First-principles data

MFM capacitor at V = 0 (film: Pca21 HfO2 (001), both electrodes: Rh (110)), 8 cation planes thick, fcc Rh strained to fit the film, abrupt single-domain model, polarization counted from cubic fluorite, polarized from bottom to top, with one O moved from the film's outermost layer into the electrode at the top interface, one per 79 Å², neutral cell, planes counted from the interface that the polarization points away from | r2SCAN+rVV10 (remark: not checked against measurements) | Fermi-level density of states of cation layer 1: 0.053 per eV per cation | Fermi-level density of states of cation layer 2: 0.0047 per eV per cation | Fermi-level density of states of cation layer 3: 0.00024 per eV per cation | Fermi-level density of states of cation layer 4: 2e-05 per eV per cation | Fermi-level density of states of cation layer 5: 4.4e-05 per eV per cation | Fermi-level density of states of cation layer 6: 0.00050 per eV per cation
amorphous In-Ga-Zn oxide (In:Ga:Zn = 2:1:1), O atom (bonded to 3 In and 1 Ga at 1.88 to 2.23 Å), defect-free, quenched sample 8 | r2SCAN with semicore states (remark: such values missed their lab check; a learned potential made the glass) | ¹⁷O quadrupolar coupling constant C_Q: 1.52 MHz
bixbyite indium(III) oxide [Ia-3], complex formed by a silicon substitutional on indium and a magnesium substitutional on indium, charge 0, C1 symmetry, local vibrational mode: the 2nd highest of 6 found about its light atoms, mainly a stretch of O-Si | RPBE at r2SCAN's lattice (remark: its lab check passed, but had no case like this; the structure may be metastable in r2SCAN; further local modes may be missing) | harm. freq.: 733 cm^-1
isolated Y adatom on Ni(100) | RPBE | nearest-neighbour distance to Ni at the saddle point for the most facile hop: 2.41 Å | elevation above the unadsorbed surface's outermost atom at the activated state of the easiest hop: 1.93 Å | Bader partial charge at the lowest-barrier hop's transition state: 1.32 e | adatom spin moment magnitude (Hirshfeld) at the lowest-barrier hopping saddle point: 0.23 μB
LaF3(0001), reaction La(SCH3)3* → La vacancy + La(SCH3)3(g) at a top La atom (originally bonded to 9 F), 1.33 nm² cell | r2SCAN+rVV10 (remark: not checked against measurements) | E_des of the etch product: 6.86 eV
gallium(III) nitride (GaN), complex formed by a fluorine substitutional on nitrogen and an arsenic substitutional on nitrogen, spin magnetic moments of 1 and 0 μB in charge states +1 and 0, respectively | DD-r2SCAN (remark: one charge is never the lowest (negative U); such values missed their lab check) | emission linewidth at 0 K for hole capture by the 0 charge state: 0.43 eV
first transition state in the aqueous cleavage of the Si-O bond of Si(OSiH3)3-OSiH3 (a cluster model of SiO2) by HO2⁻ (keeping its O-O bond), 3 further explicit waters, etchant at 1 mol/L, associative path; at this point: Si-O forms | ωB97M-V/SMD//B3LYP-D4 | Si–O(leaving group) Wiberg bond index: 0.71 | IAO charge on the central Si atom: 1.90 e | IAO partial charge of the leaving oxygen atom: -1.00 e | Si-O Wiberg bond order (forming bond): 0.16
hexagonal vanadium mononitride (VN) [P-6m2], platinum substitutional on vanadium | RPBE on r2SCAN geometries (remark: not checked against measurements) | Pt impurity formation energy, referenced to bulk Pt and bulk V: 5.84 eV
alpha-quartz silicon dioxide, complex formed by a lithium interstitial and a magnesium substitutional on silicon, charge +1, spin 1, about C2 symmetry, nucleus: O with 2 Si at 1.60 to 1.63 Å, 2.5 Å from the atom with the most spin, mean of 2 alike | r2SCAN on HSE06 geometries (remark: the ground state is unsure) | nuclear quadrupole coupling constant of ¹⁷O: -4.29 MHz | spin density integrated over the atom's Voronoi cell: 0.083 electrons
the reaction Ru(dmbd)* → Ru(CH3C(CH)C(CH2)CH3)* + H* on Ru/Si-terminated CsCl-type RuSi(110) precovered with 14.4 Si per nm², 0.97 nm² cell, dmbd: 2,3-dimethylbutadiene | harmonic transition-state theory on rev-vdW-DF2 (remark: this method missed its lab check on clean surfaces' barriers; the barrier may be too high, as the path starts above the reactants' lowest state; the surface itself rearranges; the layer rearranges into a higher form than its reference, and a lower one may exist; the barrier may be too low, as DFT didn't follow the whole path) | 200 °C forward rate constant, log10(k/s⁻¹): -6.7 | 300 °C forward rate constant, log10(k/s⁻¹): -3.3 | 400 °C forward rate constant, log10(k/s⁻¹): -1.0
monoclinic zirconium dioxide, complex formed by an yttrium substitutional on zirconium and a nitrogen substitutional on oxygen, charge +1, spin 1/2, on the O site with 3 Zr at a mean 2.09 Å, about C1 symmetry, nucleus: O with 1 N at 1.38 Å and 3 Zr at 2.29 to 2.32 Å, 1.38 Å from the atom with the most spin | HSE06 | l = 1 component of the spin population in the atom's PAW sphere: 0.093 electrons
cubic Y2O3 [Ia-3], Al on Y's site next to N on O's site, charge +4, C1 symmetry, local vibrational mode: the highest of 6 | r2SCAN | fraction of the mode's kinetic energy localized on the defect's N atom: 0.62 | fraction of the mode's kinetic energy on one O atom 1.33 Å from the defect N atom: 0.28 | fraction of the mode's kinetic energy on one O atom 1.38 Å from the defect N atom: 0.09 | angle between ⟨110⟩ and the displacement of the defect N atom: 16 degrees
indium zinc oxide (amorphous, 1 In per 5 Zn), Zn atom (bonded to 4 O; 3.50 Å from the defect) at an O vacancy holding one H (charge -1; as H on metal; the missing O was bonded to 4 Zn; nearest metals Zn at 1.7 Å, Zn at 1.8 Å, Zn at 1.9 Å, Zn at 2.1 Å and Zn at 3.2 Å) | r2SCAN (remark: such values missed their lab check; a learned potential made the glass; it may ionize in a larger cell; metals trap two of the electrons, and in HSE06 such forms are almost never as stable as charge +1; the sign means little, as η is near 1) | zinc-67 quadrupolar coupling C_Q: 12.6 MHz | EFG tensor asymmetry: 0.94
subsurface interstitial S under the N-terminated ε-TaN(10-11) surface, 1.2 S atoms/nm², most stable site 2.15 to 4.3 Å deep | r2SCAN+rVV10 on rescaled rev-vdW-DF2 geometries (remark: the same calculation in rev-vdW-DF2 missed its lab check on pure metals) | absorption energy (μ_S = E(H2S) − E(H2), gas-phase references, exothermic negative): 6.39 eV | relative energy vs. surface S: 9.59 eV
Li_i in amorphous TiSi2O6, q = +1, EF = Eg/2 above the VBM, average of the lowest-energy sites of all cells | DD-PBE0 on r2SCAN geometries (remark: not checked against measurements; a learned potential made the glass) | solution energy with a gas-phase Li atom as reference: -5.04 eV
zinc-blende SiGe, niobium substitutional on silicon, atomically ordered alloy, global-minimum geometry for each charge state q | HSE06 (remark: not checked against measurements) | ΔV_rel (q = -1, EF = EV): 11.6 Å3 | ΔV_rel (q = -1, EF = EC): 14.4 Å3 | gradient of formation energy against tensile biaxial strain, (001) plane, charge -1, p-type limit (EF at VBM): -80 meV/% | linear coefficient of E_f(ε) for uniaxial stress in the [110] direction, ε > 0 in tension, charge state -1, εF at the VBM: -38 meV/%
a free-standing (001) film of 6 cation layers cut from polar orthorhombic (Pca21) ZrO2, polar axis c, 1×2 cell, with 2 × (OH⁻ added on the positive face and H⁺ added on the negative face), doped with 1 Y for Zr and 1 interstitial H per 53 Å² cell, dopants in the middle layers | PBEsol on r2SCAN+rVV10 geometries (remark: not checked against measurements) | solution energy, taking up bixbyite Y2O3 and H2O and giving off monoclinic ZrO2: -0.187 eV per Y
Nb at the Ru(0001)/TiN(111) coincidence interface with Ti-terminated TiN, areal solute density 1/1.01 nm⁻², commensurate 16:13 surface cells, θ = 13.9°, ε(TiN) = 0.3%, 0.3% | PBEsol (remark: not checked against measurements; an idealized interface, with no sites tried inside the TiN) | solute segregation energy to the lowest-energy site from a substitutional site in bulk Ru (negative if bound): -0.20 eV
substitutional Zr impurity at a lattice site 5.2 Å beneath the (110) surface of Rh | rev-vdW-DF2 (remark: this method missed its lab check on pure metals) | substitutional energy of Zr at the Rh site (μ_Zr and μ_Rh from the pure solids): -2.19 eV
SiH2CH3 on Si-terminated CoSi2(111) with 3.6 preadsorbed CO per nm², 1.12 nm² of surface per periodic cell | rev-vdW-DF2 | shortest Si–Co bond length between adsorbate and surface: 2.26 Å | shortest bond from adsorbate Si to surface Si: 2.50 Å | shortest H–Si bond length between adsorbate and surface: 1.71 Å | length of the C–H bond in the adsorbed state: 1.10 Å | length of the C–Si bond in the adsorbed state: 1.88 Å | d_max(Si-H) within the adsorbate: 1.67 Å
aqueous conversion of [Hf(C3H6NO3)(OH)3(H2O)] (distorted octahedral, singlet, ligand bound by 1 alcohol O and 1 carboxyl O, protonated at amine N) to [Hf(C3H5NO3)(OH)2(H2O)2] (capped octahedral, singlet, ligand bound by 1 alcohol O, 1 amine N and 1 carboxyl O), balanced by liquid water; ligand, in any protonation state: L-serinate | LC-ωPBE-D3(BJ)/SMD//B3LYP-D4 with no outer waters (remark: not checked against measurements) | standard-state Gibbs free energy change (25 °C): -4.6 kJ mol⁻¹
gallium(III) arsenide (GaAs), complex formed by a sulfur substitutional on arsenic and a copper substitutional on gallium, energetically preferred configuration in each charge state | HSE06 | formation energy change ΔE_form at the VBM for defect charge -1 and a -1.5% hydrostatic change in cell volume: -68 meV | formation energy change ΔE_form at the VBM for defect charge -1 and a +1.5% hydrostatic change in cell volume: 62 meV | strain-induced change in formation energy of the defect in charge state -1 with the Fermi level at the valence band maximum, most favourable orientation, (001) biaxial strain of -2%: -199 meV | strain-induced change in formation energy of the defect in charge state -1 with the Fermi level at the valence band maximum, most favourable orientation, (001) biaxial strain of +2%: -55 meV | formation enthalpy change of the defect in charge state -1 with uniaxial loading along [110] to -1% strain, preferred orientation, Fermi energy at the valence-band edge: -86 meV | formation enthalpy change of the defect in charge state -1 with uniaxial loading along [110] to +1% strain, preferred orientation, Fermi energy at the valence-band edge: -12 meV
Ni2Si [Pnma], Pt migration by the vacancy mechanism, on Ni's site, paired with a vacancy of Ni, axes b < a < c | r2SCAN | QTAIM (Bader) net atomic charge of Pt at the saddle point: -1.64 e | magnetic moment of Pt at the transition state: 0 μB | V_rel (saddle point): 5.7 Å3 | nearest platinum-silicon distance at the transition state: 2.32 Å | nearest platinum-nickel distance at the transition state: 2.62 Å
bare Pt(111), surface Pt atom (bonded to H and 9 Pt; level with the adsorbate-free surface's top heavy atom; one of 5 alike) beside reacted SiH4 (split into SiH (on Pt) and 3 × H (on Pt)), coverage 0.94 per nm² | PBEsol ΔSCF on r2SCAN+rVV10 geometries (remark: its lab check passed, but had no case like this; other products may be lower) | binding energy of the Pt 4f7/2 photoemission line (zero at the Fermi level, calibrated using one measured line): 70.89 eV | Pt 4f7/2 binding energy shift relative to the substrate peak: -0.18 eV